DFT results

tetragonal NbZrO4 [No. 109] | PBEsol+U (remark: signs depend on the cell's orientation) | piezo constant e15 0.20 C/m² | piezo constant e31 0.19 C/m² | piezo constant e33 -0.04 C/m²
hexagonal CoLi8O6 [No. 185], 300 K | r²SCAN+U | phonon frequency at 50% of cumulative κ_lat (grain size 100 nm) 100 cm⁻¹ | phonon frequency at 90% of cumulative κ_lat (grain size 100 nm) 217 cm⁻¹
rhombohedral NdRbTe2 [No. 166] | HSE06 | relaxation-time-normalized electrical conductivity of the undoped crystal parallel to the a axis at 900 K 0.00010 ×10¹⁸ per Ω m s | undoped electrical conductivity over relaxation time along the c axis at 900 K 3.2e-05 ×10¹⁸ per Ω m s
tetragonal Al7Cu2Fe [No. 128] | PBEsol | electron-phonon coupling strength 0.33 | Σλ_ν/λ for the three lowest phonon branches (ν = 1–3) 5 % | superconducting critical temperature Tc 0.00 K | anisotropic superconducting transition temperature 0.00 K | electronic specific heat coefficient γ including electron-phonon enhancement 7.6 mJ/(K² mol of formula units) | total DOS at the Fermi level (both spins) 0.24 per eV per atom
orthorhombic DySeO3Cl [No. 62] | r2SCAN | atomic volume 18.5 Å³ per atom
orthorhombic CdHg2TeSe2 [No. 36] | r²SCAN+SOC (remark: The undoped crystal's own electrons and holes change the coefficient by 10 μV/K or more up to 10¹⁹ per cm³ at 300 K, up to 10²⁰ at 600 K and up to 10²⁰ at 900 K, and the second set's often at heavier doping and lower temperature too. Those values, of which some even have their sign reversed, hang on the gap, and on giving electrons and holes the same relaxation time. r2SCAN usually makes a gap too narrow. HSE06 gives these bands a gap of 0.29 eV) | intrinsic thermopower at 300 K -86 μV K⁻¹ | intrinsic thermopower at 600 K -83 μV K⁻¹ | intrinsic thermopower at 900 K -80 μV K⁻¹
rhombohedral Sn2Ru3Nb2 [No. 160] | r²SCAN+SOC (remark: The undoped crystal's own electrons and holes change the coefficient by 10 μV/K or more up to 10¹⁸ per cm³ at 300 K, up to 10¹⁹ at 600 K and up to 10²⁰ at 900 K, and the second set's often at heavier doping and lower temperature too. Those values, of which some even have their sign reversed, hang on the gap, and on giving electrons and holes the same relaxation time. HSE06 gives these bands a gap of 0.69 eV) | intrinsic thermopower at 300 K with a scattering rate proportional to the density of states -394 μV K⁻¹ | intrinsic thermopower at 600 K with a scattering rate proportional to the density of states -242 μV K⁻¹ | intrinsic thermopower at 900 K with a scattering rate proportional to the density of states -174 μV K⁻¹
TaPd2 [Immm], at 600 K | r2SCAN | 50% thermal conductivity accumulation frequency 89 cm⁻¹ | 90% thermal conductivity accumulation frequency 147 cm⁻¹
monoclinic TiBa2OF6 [No. 9], p-type carriers | HSE06+SOC | Seebeck coefficient α for a doping density of 1e+18/cm³ at 900 K 792 μV K⁻¹ | Seebeck coefficient α for a doping density of 1e+19/cm³ at 900 K 594 μV K⁻¹ | Seebeck coefficient α for a doping density of 1e+20/cm³ at 900 K 395 μV K⁻¹ | Seebeck coefficient α for a doping density of 1e+21/cm³ at 900 K 197 μV K⁻¹
Y2O2Se [P-3m1] | r2SCAN | phonon contribution to the Helmholtz free energy (T = 50 K) 49 meV/atom | phonon contribution to the Helmholtz free energy (T = 100 K) 47 meV/atom | phonon contribution to the Helmholtz free energy (T = 200 K) 35 meV/atom | phonon contribution to the Helmholtz free energy (T = 298 K) 14 meV/atom | phonon contribution to the Helmholtz free energy (T = 600 K) -90 meV/atom | phonon contribution to the Helmholtz free energy (T = 1000 K) -285 meV/atom
monoclinic PbGeP2O8 [No. 15], p-type carriers | r²SCAN+SOC | Seebeck coefficient α for a doping density of 1e+18/cm³ at 300 K 600 μV K⁻¹ | Seebeck coefficient α for a doping density of 1e+19/cm³ at 300 K 402 μV K⁻¹ | Seebeck coefficient α for a doping density of 1e+20/cm³ at 300 K 213 μV K⁻¹ | Seebeck coefficient α for a doping density of 1e+21/cm³ at 300 K 73 μV K⁻¹
rhombohedral boron subphosphide [No. 166], 300 K | r2SCAN | grain-interior phonon thermal conductivity parallel to a at 100 nm grain size 48 W/(m K) | grain-interior phonon thermal conductivity parallel to b at 100 nm grain size 48 W/(m K) | κL along c in a single 100 nm grain 42 W/(m K)
orthorhombic Fe2MgO5 [No. 63] | r²SCAN+U | Mg root mean square displacement (1D RMSD) at 0 K 0.050 angstrom | Fe root mean square displacement (1D RMSD) at 0 K 0.037 angstrom | O root mean square displacement (1D RMSD) at 0 K 0.057 angstrom
cubic NiP2 [Pa-3], electrons | HSE06+SOC | maximum PF/τ at 300 K 9.5 ×10¹⁰ W/(m K² s) | maximum PF/τ at 600 K 28 ×10¹⁰ W/(m K² s) | maximum PF/τ at 900 K 42 ×10¹⁰ W/(m K² s)
tetragonal SnSr3Se4 [No. 123], conduction electrons | HSE06+SOC | Seebeck coefficient α for a doping density of 1e+18/cm³ at 900 K -509 μV K⁻¹ | Seebeck coefficient α for a doping density of 1e+19/cm³ at 900 K -333 μV K⁻¹ | Seebeck coefficient α for a doping density of 1e+20/cm³ at 900 K -148 μV K⁻¹
alpha-ZrBa2F8 | r2SCAN | static εr 10.3